Simulation summary

We ran MACE-MPA-0 (machine-learned potential) on Sc8AsPS4 (space group Amm2, orthorhombic) (remark: doubtful: the cell and its end members may not have kept one structure) and found that its E_mix (ref. Sc4AsS2 and Sc4PS2, both Cmcm) is -0.329 meV per atom.
When silver replacing palladium in PdLaP (space group P6_3/mmc, hexagonal) (1/8 substitution) is calculated with PBEsol (remark: doubtful), the D(E) averaged from about 0.4 eV below to about 0.4 eV above EF is 0.544 states/eV per atom.
When Ba4SiBr4 (space group P-1, triclinic) is calculated with HSE06, the volume per atom is 44 Å^3/atom.
When the Ru3V (111) surface (space group Pm-3m, cubic) (10.8 Å thin film) is calculated with HSE06, the WF is 4.8 eV.
We ran HISS on a (110)-cut slab of Zn4Pd5Pt4 (roughly 14 angstroms thick, using the ordered phase's crystallographic axes, outermost platinum atoms replaced by nickel) and found that its D(E) averaged from about 0.2 eV below to about 0.2 eV above EF is 0.281 states/eV per atom and its electron spin polarization in an energy window around EF is -16.57 %.
We ran r²SCAN on a neutral La vacancy (next to 7 Pt) in La4Pt3Au (space group Pmm2) (32-atom cell, from the pure elements) and found that its formation enthalpy is 3.1 eV.
We ran LDA on a sheet of VSnS2Se2 (space group P2/m) (1 layer) (remark: doubtful: it includes the strain energy of another functional's geometry) and found that its formation enthalpy is -0.5 eV atom⁻¹.
We ran HSE06 on MgCdZn2Te4 (space group Fmm2) and found that its volume per atom is 32 Å^3/atom.
When neutral tellurium on the indium site (6-fold site) in Ga2In2S3Te (space group Pm, monoclinic) (32-atom cell, μi = μi(pure element)) is calculated with HSE06 (remark: doubtful: it includes the strain energy of another functional's geometry), the formation enthalpy is 2.3 eV.
We ran SCAN on bismuth replacing silicon in post-perovskite MgSiO3 (doped with 25% bismuth) and found that its net magnetic moment of the simulation cell (spin only) is 1 Bohr magnetons and its max. atomic spin moment ms is 0.419 Bohr magnetons.
When the ZrTl2F6 (10-10) surface (space group P-3m1, trigonal) (10.5 Å thin film) is calculated with HSE06, the theoretical energy band gap is 6.5 eV.
When platinum replacing nickel in NiMg5 (space group P-62m, hexagonal) (1/6 substitution) is calculated with LDA (remark: doubtful: it includes the strain energy of another functional's geometry), the ΔE_sub is -2.1 eV.